Computed values

| Formula | Space group | Functional | Result | observed |
|---|---|---|---|---|
| triclinic BiB₃S₄Cl | #2 | r2SCAN+rVV10 | density 4.05 g/cm^3; energy relative to competing phases 58 meV/atom; cohesive energy of the solid 4.44 eV per atom | - |
| pseudo-orthorhombic CaAl₂Si₂O₈ | - | DFT-r2SCAN | formation energy per atom -3.19 eV per atom | CaAl2Si2O8 (hexagonal anorthite): formation enthalpy = -4202 kJ/mol (298 K) |
| rhombohedral KNa₂TlBr₄ | #166 | r2SCAN+rVV10 | formation energy per atom -1.61 eV per atom | - |
| orthorhombic Sr₂CuO₃ | #47 | DFT-r2SCAN | density 5.47 g/cm^3; energy relative to competing phases 25 meV/atom; cohesive energy of the solid 4.96 eV per atom | - |
| orthorhombic Y₂Ir₃Ge₅ | #72 | DFT-r2SCAN | average volume per atom 17.9 A^3/atom | - |
| tetragonal Ba₂RuH₄ | #139 | DFT-r2SCAN | formation energy per atom -0.51 eV per atom | - |
| tetragonal SrWO₄ | #141 | DFT-PBE | formation energy per atom -2.67 eV per atom | SrWO4 (I41/a): formation enthalpy = -398.3 kcal/mol, or -2.879 eV/atom (298 K) |
| Sc2ZrAs2Se2 | P2/c | r2SCAN+rVV10 | average volume per atom 22.8 A^3/atom | - |
| orthorhombic Pb₂OI₂ | #72 | r2SCAN+rVV10 | average volume per atom 31.7 A^3/atom | - |
| cubic Fe₃Pd | #223 | DFT-PBE | formation energy per atom 0.07 eV per atom | - |
| rhombohedral Sr₇La₂O₁₀ | #166 | DFT-r2SCAN | density 5.33 g/cm^3; energy relative to competing phases 26 meV/atom; cohesive energy of the solid 5.71 eV per atom | - |
| rhombohedral TlCN | #160 | r2SCAN+rVV10 | net spin moment 0.00 Bohr magnetons per atom | - |